Q: What does LDA give for CoMoF$_6$ (cobalt molybdenum fluoride) in R$\bar{3}$ (remark: not the ground state; doubtful: it relaxed to a cell whose proportions differ from the given one's by over 8%)?
A: The V/N is 11.2 A^3/atom.

Q: What does r²SCAN give for Ti$_2$ZrMoN$_4$ (titanium zirconium molybdenum nitride) in P$\bar{6}$m2?
A: The V/N is 10.4 A^3/atom.